First-principles data

[DFT-LDA] Sn₂GeSiO₈ (Imm2, orthorhombic), bismuth on the tin site (Bi_{Sn}) (site 2 of 2), 1/8 substitution: calculated largest energy gap near the Fermi level = 0.839 eV, calculated gap between the highest occupied and lowest unoccupied levels = 0.000 eV
[r2SCAN meta-GGA] Zr₅N₅O₂ (C2/m, monoclinic), neutral missing oxygen atom (V_{O}), periodic cell with 36 atoms: average outward relaxation of the first-neighbor shell around the defect = 0.006 Å, max. displacement of host atoms = 0.130 Å
[r²SCAN+rVV10] Ag2CuAl2 (R-3m), (10-11) surface, 9.9 Å film (remark: doubtful: it includes the strain energy of another functional's geometry): γ_surf = 1.24 J m-2
[r2SCAN meta-GGA] LaZnGa3 (P21/m): Debye temperature Θ_D from the average sound velocity = 298.2 K
[HSE06 hybrid DFT] intermetallic Mo₃Ru₅ (P6̄m2, hexagonal): calculated energy gap = 0.00 eV
[HSE06 hybrid DFT] CuCo2As2O8 (P-1): formation enthalpy = -1.35 eV/atom
[r2SCAN meta-GGA] YCr₄Cu₃O₁₂ (yttrium chromium copper oxide) (Im3̄, cubic), tungsten on the chromium site (W_{Cr}), 1/8 substitution (remark: doubtful): N(E) within ~0.4 eV of E_F = 0.234 states/eV per atom, electron spin polarization in an energy window around E_F = 87.78 %, total spin moment per cell = 12 μ_B, maximum atom-resolved spin moment = 2.298 μ_B
[HSE06 hybrid DFT] intermetallic Mn₃Pt₂Ni₅(110) surface (Pmmm, orthorhombic), 8.4 Å thick film: calculated energy gap = 0.00 eV
[DFT (PBEsol)] AcHO2 (P21), (100) surface, 4.2 Å film: calculated energy gap = 3.07 eV
[MACE-MPA-0 (machine-learned potential)] Ti₈Al₂CN₅ (P3̄m1, trigonal): elastic modulus C44 = 149.5 GPa, ν_VRH = 0.217
[r2SCAN meta-GGA] intermetallic NbAu₄ (I4/m, tetragonal): K_0 = 174 GPa
[AM05+U] BeZn3Se4 (P-43m): V/N = 20.5 Å³ per atom
[r²SCAN+D3(BJ)] WMoSe3Te (P-3m1): unit cell dimension a = 3.358 Å, c = 26.63 Å
[r²SCAN+D3(BJ)] InSb₄Te₇ (P3̄m1, trigonal), neutral antisite indium on the antimony sublattice (In_{Sb}) (site 1 of 2), relative to the pure elements, supercell of 36 atoms: formation enthalpy = -0.79 eV
[MACE-MPA-0 (machine-learned potential)] intermetallic Zr₅RuFe₄ (P4/mmm, tetragonal): formation enthalpy = -0.27 eV/atom
[Stillinger-Weber (force field)] Cd₂Zn₃Hg₃S₂Te₆ (C2, monoclinic): isotropic aggregate V_S = 1.782 km/s, Debye temperature Θ_D from the average sound velocity = 192.9 K